Relaxed structures from a DFT study of the reaction B2H6(g) → BH3* + BH3(g) (dissociative adsorption) at the two atoms of one dimer (bare Ge and bare Ge) on otherwise H-covered Ge(001)-2×1, strained by +1.5% in its plane

They can include metastable forms and reference structures, such as a clean host or a free molecule. Learned potentials proposed many of the starting structures, and made any amorphous part.

A slab (BGe112H49), relaxed in r2SCAN+rVV10 with the first 64 atoms held:
162
Lattice="16.241 0 0 0 16.241 0 0 0 27.5" pbc="T T F"
H 2.03 0.848 6
H 6.09 0.848 6
H 10.151 0.848 6
H 14.211 0.848 6
H 2.03 3.212 6
H 6.09 3.212 6
H 10.151 3.212 6
H 14.211 3.212 6
H 2.03 4.908 6
H 6.09 4.908 6
H 10.151 4.908 6
H 14.211 4.908 6
H 2.03 7.272 6
H 6.09 7.272 6
H 10.151 7.272 6
H 14.211 7.272 6
H 2.03 8.969 6
H 6.09 8.969 6
H 10.151 8.969 6
H 14.211 8.969 6
H 2.03 11.333 6
H 6.09 11.333 6
H 10.151 11.333 6
H 14.211 11.333 6
H 2.03 13.029 6
H 6.09 13.029 6
H 10.151 13.029 6
H 14.211 13.029 6
H 2.03 15.393 6
H 6.09 15.393 6
H 10.151 15.393 6
H 14.211 15.393 6
Ge 2.03 2.03 6.987
Ge 6.09 2.03 6.987
Ge 10.151 2.03 6.987
Ge 14.211 2.03 6.987
Ge 2.03 6.09 6.987
Ge 6.09 6.09 6.987
Ge 10.151 6.09 6.987
Ge 14.211 6.09 6.987
Ge 2.03 10.151 6.987
Ge 6.09 10.151 6.987
Ge 10.151 10.151 6.987
Ge 14.211 10.151 6.987
Ge 2.03 14.211 6.987
Ge 6.09 14.211 6.987
Ge 10.151 14.211 6.987
Ge 14.211 14.211 6.987
Ge 0 2.03 8.387
Ge 4.06 2.03 8.387
Ge 8.12 2.03 8.387
Ge 12.181 2.03 8.387
Ge 0 6.09 8.387
Ge 4.06 6.09 8.387
Ge 8.12 6.09 8.387
Ge 12.181 6.09 8.387
Ge 0 10.151 8.387
Ge 4.06 10.151 8.387
Ge 8.12 10.151 8.387
Ge 12.181 10.151 8.387
Ge 0 14.211 8.387
Ge 4.06 14.211 8.387
Ge 8.12 14.211 8.387
Ge 12.181 14.211 8.387
Ge 4.09 0 9.778
Ge 8.084 0 9.779
Ge 12.211 0 9.78
Ge 16.208 0 9.781
Ge 4.095 4.06 9.778
Ge 8.089 4.066 9.787
Ge 12.216 4.061 9.78
Ge 16.216 4.059 9.777
Ge 4.092 8.12 9.778
Ge 8.072 8.12 9.778
Ge 12.211 8.12 9.779
Ge 16.213 8.12 9.777
Ge 4.095 12.181 9.778
Ge 8.089 12.176 9.786
Ge 12.215 12.18 9.78
Ge 16.216 12.182 9.776
Ge 2.029 0 11.085
Ge 10.147 0 11.082
Ge 2.034 4.06 11.085
Ge 10.161 4.061 11.095
Ge 2.031 8.12 11.086
Ge 10.141 8.12 11.073
Ge 2.034 12.181 11.085
Ge 10.16 12.18 11.094
Ge 6.085 0 11.267
Ge 14.208 0 11.27
Ge 6.086 4.064 11.272
Ge 14.218 4.051 11.26
Ge 6.08 8.12 11.276
Ge 14.211 8.12 11.26
Ge 6.086 12.178 11.271
Ge 14.218 12.191 11.259
Ge 2.03 2.03 12.428
Ge 10.144 2.027 12.431
Ge 2.034 6.09 12.429
Ge 10.104 6.112 12.445
Ge 10.104 10.129 12.443
Ge 2.034 10.151 12.428
Ge 2.03 14.211 12.428
Ge 10.144 14.214 12.431
Ge 6.086 2.029 12.716
Ge 14.211 2.03 12.723
Ge 6.087 6.088 12.726
Ge 14.236 6.085 12.7
Ge 6.088 10.153 12.724
Ge 14.237 10.156 12.699
Ge 6.086 14.212 12.716
Ge 14.211 14.212 12.723
Ge 0.131 2.03 13.985
Ge 3.928 2.031 13.985
Ge 8.241 2.034 13.984
Ge 12.045 2.027 13.983
Ge 12.09 6.045 13.984
Ge 0.138 6.089 13.986
Ge 3.929 6.093 13.988
Ge 8.22 6.146 14.027
Ge 3.929 10.148 13.986
Ge 8.221 10.093 14.026
Ge 0.138 10.153 13.985
Ge 12.09 10.195 13.98
Ge 0.131 14.211 13.985
Ge 3.929 14.21 13.985
Ge 8.241 14.205 13.984
Ge 12.045 14.214 13.984
Ge 11.157 8.121 14.867
Ge 0.779 0 15.224
Ge 3.282 0 15.223
Ge 8.887 -0.001 15.221
Ge 11.39 0 15.227
Ge 11.352 4.044 15.227
Ge 0.781 4.058 15.225
Ge 3.283 4.062 15.226
Ge 8.851 4.079 15.218
Ge 0.781 8.121 15.223
Ge 3.284 8.121 15.232
Ge 0.781 12.183 15.225
Ge 3.284 12.179 15.225
Ge 8.853 12.16 15.219
Ge 11.353 12.196 15.226
Ge 8.696 8.119 15.475
H 0.262 -0.001 16.674
H 3.794 0.001 16.674
H 8.376 -0.001 16.672
H 11.907 0.001 16.677
H 8.372 4.044 16.677
H 0.26 4.06 16.673
H 3.793 4.059 16.677
H 11.903 4.079 16.663
H 0.254 8.121 16.669
H 3.79 8.125 16.682
H 0.26 12.179 16.673
H 3.797 12.181 16.675
H 8.372 12.192 16.677
H 11.904 12.159 16.661
H 6.921 8.12 17.314
B 8.124 8.118 17.479
H 8.575 7.094 17.931
H 8.583 9.142 17.923

A slab (BGe112H49), relaxed in r2SCAN+rVV10 with the first 64 atoms held:
162
Lattice="16.241 0 0 0 16.241 0 0 0 27.5" pbc="T T F"
H 2.03 0.848 6
H 6.09 0.848 6
H 10.151 0.848 6
H 14.211 0.848 6
H 2.03 3.212 6
H 6.09 3.212 6
H 10.151 3.212 6
H 14.211 3.212 6
H 2.03 4.908 6
H 6.09 4.908 6
H 10.151 4.908 6
H 14.211 4.908 6
H 2.03 7.272 6
H 6.09 7.272 6
H 10.151 7.272 6
H 14.211 7.272 6
H 2.03 8.969 6
H 6.09 8.969 6
H 10.151 8.969 6
H 14.211 8.969 6
H 2.03 11.333 6
H 6.09 11.333 6
H 10.151 11.333 6
H 14.211 11.333 6
H 2.03 13.029 6
H 6.09 13.029 6
H 10.151 13.029 6
H 14.211 13.029 6
H 2.03 15.393 6
H 6.09 15.393 6
H 10.151 15.393 6
H 14.211 15.393 6
Ge 2.03 2.03 6.987
Ge 6.09 2.03 6.987
Ge 10.151 2.03 6.987
Ge 14.211 2.03 6.987
Ge 2.03 6.09 6.987
Ge 6.09 6.09 6.987
Ge 10.151 6.09 6.987
Ge 14.211 6.09 6.987
Ge 2.03 10.151 6.987
Ge 6.09 10.151 6.987
Ge 10.151 10.151 6.987
Ge 14.211 10.151 6.987
Ge 2.03 14.211 6.987
Ge 6.09 14.211 6.987
Ge 10.151 14.211 6.987
Ge 14.211 14.211 6.987
Ge 0 2.03 8.387
Ge 4.06 2.03 8.387
Ge 8.12 2.03 8.387
Ge 12.181 2.03 8.387
Ge 0 6.09 8.387
Ge 4.06 6.09 8.387
Ge 8.12 6.09 8.387
Ge 12.181 6.09 8.387
Ge 0 10.151 8.387
Ge 4.06 10.151 8.387
Ge 8.12 10.151 8.387
Ge 12.181 10.151 8.387
Ge 0 14.211 8.387
Ge 4.06 14.211 8.387
Ge 8.12 14.211 8.387
Ge 12.181 14.211 8.387
Ge 4.091 0 9.779
Ge 8.088 0 9.779
Ge 12.211 0 9.78
Ge 16.208 0 9.78
Ge 4.094 4.06 9.78
Ge 8.084 4.058 9.774
Ge 12.216 4.058 9.775
Ge 16.212 4.06 9.778
Ge 4.095 8.12 9.782
Ge 8.092 8.121 9.787
Ge 12.204 8.12 9.785
Ge 16.208 8.121 9.783
Ge 4.094 12.18 9.78
Ge 8.084 12.184 9.774
Ge 12.216 12.183 9.775
Ge 16.212 12.181 9.778
Ge 2.029 0 11.085
Ge 10.149 0 11.085
Ge 10.149 4.047 11.067
Ge 2.032 4.061 11.085
Ge 2.031 8.121 11.086
Ge 10.149 8.121 11.11
Ge 2.031 12.181 11.085
Ge 10.149 12.194 11.067
Ge 6.089 0 11.266
Ge 14.209 0 11.269
Ge 6.091 4.062 11.269
Ge 14.213 4.055 11.264
Ge 6.093 8.121 11.275
Ge 14.204 8.121 11.272
Ge 6.091 12.179 11.269
Ge 14.212 12.186 11.264
Ge 2.03 2.03 12.429
Ge 10.147 2.03 12.424
Ge 2.033 6.09 12.43
Ge 10.14 6.062 12.427
Ge 2.033 10.151 12.429
Ge 10.141 10.179 12.427
Ge 2.03 14.211 12.429
Ge 10.147 14.211 12.424
Ge 6.088 2.03 12.715
Ge 14.21 2.03 12.721
Ge 6.097 6.088 12.727
Ge 14.221 6.084 12.717
Ge 6.098 10.153 12.726
Ge 14.221 10.157 12.717
Ge 6.088 14.211 12.715
Ge 14.21 14.211 12.721
Ge 0.13 2.03 13.986
Ge 3.93 2.03 13.983
Ge 8.246 2.029 13.98
Ge 12.045 2.024 13.981
Ge 12.056 6.012 13.98
Ge 0.135 6.089 13.988
Ge 3.934 6.09 13.985
Ge 8.254 6.091 14.002
Ge 8.254 10.15 14.002
Ge 0.135 10.152 13.988
Ge 3.934 10.151 13.985
Ge 12.056 10.229 13.981
Ge 0.13 14.211 13.986
Ge 3.931 14.211 13.983
Ge 8.246 14.212 13.98
Ge 12.045 14.217 13.981
Ge 11.226 8.12 14.93
Ge 0.78 0 15.224
Ge 3.283 0 15.222
Ge 8.892 0 15.219
Ge 11.394 0 15.221
Ge 0.782 4.059 15.226
Ge 3.284 4.06 15.224
Ge 8.878 4.05 15.238
Ge 0.782 8.121 15.226
Ge 3.285 8.121 15.224
Ge 0.782 12.183 15.226
Ge 3.285 12.181 15.224
Ge 8.878 12.19 15.238
Ge 11.376 4.023 15.254
Ge 8.77 8.12 15.304
Ge 11.376 12.218 15.255
H 11.381 8.121 16.631
H 0.267 -0.001 16.675
H 3.796 0.001 16.673
H 8.377 -0.001 16.669
H 11.91 0.001 16.671
H 8.369 4.034 16.69
H 11.911 4.038 16.696
H 0.267 4.059 16.677
H 3.798 4.059 16.675
H 0.265 8.12 16.676
H 3.8 8.122 16.675
H 0.268 12.181 16.677
H 3.799 12.184 16.674
H 8.369 12.206 16.69
H 11.91 12.206 16.696
B 10.044 8.121 16.998
H 10.007 7.074 17.578
H 10.007 9.168 17.576

A slab (BGe112H49), relaxed in r2SCAN+rVV10 with the first 64 atoms held:
162
Lattice="16.241 0 0 0 16.241 0 0 0 27.5" pbc="T T F"
H 2.03 0.848 6
H 6.09 0.848 6
H 10.151 0.848 6
H 14.211 0.848 6
H 2.03 3.212 6
H 6.09 3.212 6
H 10.151 3.212 6
H 14.211 3.212 6
H 2.03 4.908 6
H 6.09 4.908 6
H 10.151 4.908 6
H 14.211 4.908 6
H 2.03 7.272 6
H 6.09 7.272 6
H 10.151 7.272 6
H 14.211 7.272 6
H 2.03 8.969 6
H 6.09 8.969 6
H 10.151 8.969 6
H 14.211 8.969 6
H 2.03 11.333 6
H 6.09 11.333 6
H 10.151 11.333 6
H 14.211 11.333 6
H 2.03 13.029 6
H 6.09 13.029 6
H 10.151 13.029 6
H 14.211 13.029 6
H 2.03 15.393 6
H 6.09 15.393 6
H 10.151 15.393 6
H 14.211 15.393 6
Ge 2.03 2.03 6.987
Ge 6.09 2.03 6.987
Ge 10.151 2.03 6.987
Ge 14.211 2.03 6.987
Ge 2.03 6.09 6.987
Ge 6.09 6.09 6.987
Ge 10.151 6.09 6.987
Ge 14.211 6.09 6.987
Ge 2.03 10.151 6.987
Ge 6.09 10.151 6.987
Ge 10.151 10.151 6.987
Ge 14.211 10.151 6.987
Ge 2.03 14.211 6.987
Ge 6.09 14.211 6.987
Ge 10.151 14.211 6.987
Ge 14.211 14.211 6.987
Ge 0 2.03 8.387
Ge 4.06 2.03 8.387
Ge 8.12 2.03 8.387
Ge 12.181 2.03 8.387
Ge 0 6.09 8.387
Ge 4.06 6.09 8.387
Ge 8.12 6.09 8.387
Ge 12.181 6.09 8.387
Ge 0 10.151 8.387
Ge 4.06 10.151 8.387
Ge 8.12 10.151 8.387
Ge 12.181 10.151 8.387
Ge 0 14.211 8.387
Ge 4.06 14.211 8.387
Ge 8.12 14.211 8.387
Ge 12.181 14.211 8.387
Ge 4.093 0 9.78
Ge 8.09 0 9.78
Ge 12.214 0 9.779
Ge 16.21 0 9.779
Ge 4.089 4.06 9.778
Ge 8.086 4.058 9.774
Ge 12.217 4.057 9.774
Ge 16.208 4.061 9.78
Ge 4.093 8.12 9.783
Ge 8.097 8.121 9.786
Ge 12.209 8.12 9.787
Ge 16.206 8.121 9.782
Ge 4.089 12.181 9.778
Ge 8.086 12.183 9.774
Ge 12.217 12.183 9.774
Ge 16.208 12.181 9.78
Ge 2.031 0 11.085
Ge 10.153 0 11.085
Ge 10.152 4.047 11.067
Ge 2.029 4.061 11.085
Ge 2.029 8.121 11.086
Ge 10.152 8.121 11.11
Ge 2.029 12.181 11.085
Ge 10.152 12.194 11.067
Ge 6.092 0 11.269
Ge 14.213 0 11.266
Ge 6.089 4.056 11.263
Ge 14.21 4.062 11.269
Ge 6.098 8.12 11.271
Ge 14.209 8.12 11.275
Ge 6.088 12.186 11.263
Ge 14.21 12.179 11.269
Ge 2.031 2.03 12.428
Ge 10.155 2.03 12.423
Ge 2.027 6.09 12.43
Ge 10.161 6.062 12.427
Ge 2.027 10.151 12.429
Ge 10.161 10.179 12.427
Ge 2.031 14.211 12.428
Ge 10.155 14.211 12.423
Ge 6.091 2.03 12.72
Ge 14.213 2.03 12.716
Ge 6.081 6.084 12.717
Ge 14.204 6.088 12.727
Ge 6.081 10.157 12.717
Ge 14.204 10.153 12.727
Ge 6.091 14.211 12.72
Ge 14.213 14.211 12.716
Ge 0.13 2.03 13.984
Ge 3.931 2.03 13.985
Ge 8.256 2.024 13.98
Ge 12.055 2.029 13.981
Ge 8.245 6.012 13.981
Ge 0.127 6.09 13.986
Ge 3.925 6.089 13.988
Ge 12.047 6.092 14.002
Ge 12.047 10.15 14.002
Ge 0.127 10.151 13.985
Ge 3.926 10.152 13.988
Ge 8.245 10.229 13.982
Ge 0.13 14.211 13.984
Ge 3.93 14.211 13.985
Ge 8.256 14.217 13.98
Ge 12.055 14.212 13.981
Ge 9.077 8.121 14.93
Ge 0.779 0 15.223
Ge 3.282 0 15.223
Ge 8.906 0 15.22
Ge 11.408 0 15.219
Ge 0.777 4.06 15.224
Ge 3.28 4.058 15.226
Ge 11.423 4.051 15.238
Ge 0.776 8.121 15.225
Ge 3.279 8.121 15.225
Ge 0.777 12.181 15.224
Ge 3.28 12.183 15.226
Ge 11.423 12.19 15.239
Ge 8.925 4.022 15.254
Ge 11.533 8.121 15.304
Ge 8.925 12.219 15.254
H 8.922 8.12 16.632
H 0.266 -0.001 16.674
H 3.796 0.001 16.675
H 8.388 -0.001 16.669
H 11.921 0.001 16.67
H 8.39 4.034 16.695
H 11.932 4.036 16.69
H 0.264 4.057 16.675
H 3.795 4.06 16.676
H 0.264 8.12 16.676
H 3.795 8.121 16.676
H 0.264 12.183 16.675
H 3.795 12.183 16.676
H 8.389 12.206 16.695
H 11.932 12.207 16.69
B 10.26 8.123 16.998
H 10.298 7.077 17.58
H 10.296 9.17 17.575

A slab (BGe112H49), relaxed in r2SCAN+rVV10 with the first 64 atoms held:
162
Lattice="16.241 0 0 0 16.241 0 0 0 27.5" pbc="T T F"
H 2.03 0.848 6
H 6.09 0.848 6
H 10.151 0.848 6
H 14.211 0.848 6
H 2.03 3.212 6
H 6.09 3.212 6
H 10.151 3.212 6
H 14.211 3.212 6
H 2.03 4.908 6
H 6.09 4.908 6
H 10.151 4.908 6
H 14.211 4.908 6
H 2.03 7.272 6
H 6.09 7.272 6
H 10.151 7.272 6
H 14.211 7.272 6
H 2.03 8.969 6
H 6.09 8.969 6
H 10.151 8.969 6
H 14.211 8.969 6
H 2.03 11.333 6
H 6.09 11.333 6
H 10.151 11.333 6
H 14.211 11.333 6
H 2.03 13.029 6
H 6.09 13.029 6
H 10.151 13.029 6
H 14.211 13.029 6
H 2.03 15.393 6
H 6.09 15.393 6
H 10.151 15.393 6
H 14.211 15.393 6
Ge 2.03 2.03 6.987
Ge 6.09 2.03 6.987
Ge 10.151 2.03 6.987
Ge 14.211 2.03 6.987
Ge 2.03 6.09 6.987
Ge 6.09 6.09 6.987
Ge 10.151 6.09 6.987
Ge 14.211 6.09 6.987
Ge 2.03 10.151 6.987
Ge 6.09 10.151 6.987
Ge 10.151 10.151 6.987
Ge 14.211 10.151 6.987
Ge 2.03 14.211 6.987
Ge 6.09 14.211 6.987
Ge 10.151 14.211 6.987
Ge 14.211 14.211 6.987
Ge 0 2.03 8.387
Ge 4.06 2.03 8.387
Ge 8.12 2.03 8.387
Ge 12.181 2.03 8.387
Ge 0 6.09 8.387
Ge 4.06 6.09 8.387
Ge 8.12 6.09 8.387
Ge 12.181 6.09 8.387
Ge 0 10.151 8.387
Ge 4.06 10.151 8.387
Ge 8.12 10.151 8.387
Ge 12.181 10.151 8.387
Ge 0 14.211 8.387
Ge 4.06 14.211 8.387
Ge 8.12 14.211 8.387
Ge 12.181 14.211 8.387
Ge 8.091 -0.001 9.777
Ge 16.213 -0.001 9.776
Ge 4.083 4.06 9.778
Ge 8.086 4.064 9.784
Ge 12.193 4.072 9.8
Ge 16.198 4.061 9.781
Ge 4.085 8.118 9.777
Ge 8.093 8.118 9.781
Ge 12.217 8.113 9.786
Ge 16.203 8.119 9.78
Ge 4.089 12.182 9.775
Ge 8.094 12.181 9.777
Ge 12.229 12.185 9.77
Ge 16.21 12.181 9.778
Ge 4.092 16.239 9.778
Ge 12.224 16.238 9.773
Ge 10.162 0 11.068
Ge 2.022 4.059 11.085
Ge 10.123 4.098 11.134
Ge 2.026 8.119 11.084
Ge 10.151 8.132 11.097
Ge 2.031 12.178 11.083
Ge 10.169 12.202 11.063
Ge 2.032 16.239 11.084
Ge 6.084 4.051 11.261
Ge 14.202 4.067 11.278
Ge 6.088 8.112 11.257
Ge 14.215 8.117 11.279
Ge 6.089 12.184 11.255
Ge 14.218 12.174 11.269
Ge 6.091 16.232 11.262
Ge 14.219 16.238 11.263
Ge 2.031 2.028 12.428
Ge 10.168 2.021 12.41
Ge 2.022 6.089 12.428
Ge 2.03 10.148 12.428
Ge 10.212 10.18 12.398
Ge 2.033 14.209 12.426
Ge 10.165 14.217 12.42
Ge 10.183 6.147 12.528
Ge 6.085 2.018 12.709
Ge 14.216 2.025 12.711
Ge 6.059 6.082 12.708
Ge 14.193 6.09 12.742
Ge 6.066 10.146 12.69
Ge 14.199 10.15 12.724
Ge 6.094 14.204 12.718
Ge 14.216 14.208 12.711
Ge 8.26 1.965 13.939
Ge 8.258 10.195 13.881
Ge 0.131 2.027 13.983
Ge 3.931 2.026 13.984
Ge 12.062 2.023 13.976
Ge 0.124 6.09 13.984
Ge 3.917 6.087 13.99
Ge 12.064 10.047 14.022
Ge 0.125 10.148 13.976
Ge 3.927 10.147 13.988
Ge 0.132 14.208 13.981
Ge 3.933 14.207 13.982
Ge 8.262 14.185 13.973
Ge 12.062 14.198 13.978
Ge 8.164 5.991 14.079
Ge 12.073 6.195 14.093
Ge 9.21 8.2 14.971
Ge 8.947 3.932 15.217
Ge 0.777 4.058 15.222
Ge 3.28 4.054 15.226
Ge 11.45 4.067 15.209
Ge 0.774 8.121 15.221
Ge 3.277 8.118 15.228
Ge 11.449 12.141 15.19
Ge 0.778 12.175 15.218
Ge 3.281 12.18 15.222
Ge 8.946 12.16 15.204
Ge 0.78 16.237 15.22
Ge 3.283 16.237 15.222
Ge 8.914 16.207 15.214
Ge 11.416 16.23 15.215
Ge 11.647 8.148 15.659
H 6.591 6.974 16.047
B 7.786 6.951 16.136
H 8.098 8.171 16.378
H 8.392 12.123 16.64
H 8.397 3.895 16.65
H 11.902 4.005 16.68
H 0.266 4.053 16.674
H 3.798 4.058 16.675
H 0.261 8.123 16.672
H 3.794 8.117 16.677
H 0.267 12.178 16.67
H 3.797 12.179 16.673
H 11.92 12.183 16.657
H 0.268 16.236 16.672
H 3.799 16.238 16.672
H 8.386 16.233 16.66
H 11.922 16.236 16.669
H 8.349 6.257 16.92
